Compound; Symmetry; System; Method; Remark; Directionally averaged hole effective mass (harmonic mean) [m0]
ZnSn₃O₄; I4mm; -2% uniaxial strain parallel to [001]; r²SCAN+D3(BJ); doubtful; 1.032